First-principles data

Si(110), with one H on each top Si atom, surface Si atom (bonded to 3 Si, and to Si of the adsorbate; 0.2 Å above the adsorbate-free surface's top heavy atom) beside the adsorbed product of the step Si-H* + SiMe3(NMe2) → Si-SiMe3* + HNMe2, coverage 0.80 per nm²
functional: PBEsol ΔSCF on r2SCAN+rVV10 geometries
remark: its lab check passed, but had no case like this; the product may have lower forms
Si 2p3/2 binding energy (referenced to the vacuum level of the adsorbate-free surface, calibrated to one measured line): 104.05 eV
silicon 2p3/2 core-electron binding energy shift (ΔCEBE) from the same level in the substrate: 0.02 eV